Computed values

C14H12O8S4 (P-1), +3.6% uniaxial strain along [100], other dimensions held
functional: rVV10
orientationally averaged effective hole mass (harmonic average): 2.240 mₑ
strain energy Es: 1.395 meV atom⁻¹
axial stress under uniaxial loading (tensile positive): 1.030 GPa

orthorhombic Ag1 Li1 Na1 Ta1 Te4 (P222, #16), on the lattice of LiAgCuTaTe4
functional: r²SCAN
orientationally averaged effective hole mass (harmonic average): 0.688 mₑ

MgIn2ZrN4 (Pmm2)
functional: vdW-DF3-opt1
remark: doubtful: the gap is so narrow that the bands may be inverted
orientationally averaged effective hole mass (harmonic average): 0.733 mₑ

rhombohedral As2 Cd1 Cs4 (R-3m, #166)
functional: LAK
orientationally averaged effective hole mass (harmonic average): 1.374 mₑ

Ga2Si2O7 (C2/m)
functional: r²SCAN
orientationally averaged effective hole mass (harmonic average): 1.622 mₑ
VRH shear modulus G: 41.32 GPa
Young's modulus (Voigt–Reuss–Hill average): 115.6 GPa
Poisson's ratio (Voigt–Reuss–Hill average): 0.399
longitudinal acoustic velocity (polycrystalline average): 7.425 km s⁻¹

orthorhombic La1 N1 O2 Zr1 (Imma, #74)
functional: PBEsol
remark: doubtful
orientationally averaged effective hole mass (harmonic average): 0.630 mₑ

AlSb (F-43m)
functional: AM05
orientationally averaged effective hole mass (harmonic average): 0.174 mₑ
measured: hole mass = 0.4 m_e

rhombohedral Mg1 O6 Sn2 Sr1 (R3, #146)
functional: MS1
orientationally averaged effective hole mass (harmonic average): 3.236 mₑ

WO3 (P4/nmm), +2.25% shear strain between [100] and [001]
functional: r²SCAN
remark: doubtful
orientationally averaged effective hole mass (harmonic average): 1.616 mₑ

orthorhombic Ca1 Mn2 O3 (Immm, #71)
functional: r²SCAN
orientationally averaged effective hole mass (harmonic average): 1.129 mₑ
largest local spin magnetic moment μ_spin: 4.528 μ_B

triclinic Al1 In3 O12 Y4 (P-1, #2)
functional: PBEsol
remark: doubtful
orientationally averaged effective hole mass (harmonic average): 1.537 mₑ

monoclinic stannic fluoride (C2/c, #15)
functional: rVV10
remark: doubtful
orientationally averaged effective hole mass (harmonic average): 3.000 mₑ

rhombohedral Cd3 Mg1 S2 Se2 (R-3m, #166)
functional: N12
orientationally averaged effective hole mass (harmonic average): 0.537 mₑ

rhombohedral Mg4 O7 Zn3 (R-3m, #166), at 2 GPa
functional: PBEsol
orientationally averaged effective hole mass (harmonic average): 1.187 mₑ

cristobalite-type germanium(IV) oxide (P41212, #92)
functional: r²SCAN
orientationally averaged effective hole mass (harmonic average): 2.604 mₑ

rhombohedral Li1 Se2 V1 (R3m, #160), +1.5% biaxial strain in the (0001) plane
functional: LDA
orientationally averaged effective hole mass (harmonic average): 1.147 mₑ
strain energy Es: 3.927 meV atom⁻¹
average of the two in-plane principal stresses (tension taken as positive): 2.687 GPa

CuFeBr2I2 (P1), +2% biaxial strain in the (010) plane
functional: r2SCAN+rVV10
remark: doubtful: it relaxed to a cell whose proportions differ from the given one's by over 8%
orientationally averaged effective hole mass (harmonic average): 1.496 mₑ
largest local spin magnetic moment μ_spin: 3.720 μ_B
strain energy Es: 2.103 meV atom⁻¹
average of the two in-plane principal stresses (tension taken as positive): 0.521 GPa

triclinic Ge1 O6 Si1 Sn1 (P1, #1), +2.4% biaxial strain in the (010) plane, other dimensions held
functional: WC
remark: doubtful
orientationally averaged effective hole mass (harmonic average): 4.156 mₑ

rhombohedral Ge1 Li1 Na1 O6 Te1 (R3, #146), +1% biaxial strain in the (0001) plane
functional: r²SCAN
remark: doubtful
orientationally averaged effective hole mass (harmonic average): 4.509 mₑ

SrMoSe4 (I41/amd)
functional: TASK
orientationally averaged effective hole mass (harmonic average): 1.633 mₑ

rhombohedral Ba1 O8 Se2 Tl2 (R-3m, #166), +1.8% shear strain between [0001] and [11-20]
functional: r²SCAN
remark: doubtful
orientationally averaged effective hole mass (harmonic average): 2.314 mₑ

ScAl2CNO (R-3m)
functional: r²SCAN
orientationally averaged effective hole mass (harmonic average): 0.432 mₑ

SrCuTeF (P4/nmm)
functional: PBEsol
remark: doubtful
orientationally averaged effective hole mass (harmonic average): 0.450 mₑ

C22H12S4 (P-1)
functional: r2SCAN+D3(BJ)
remark: doubtful
orientationally averaged effective hole mass (harmonic average): 3.885 mₑ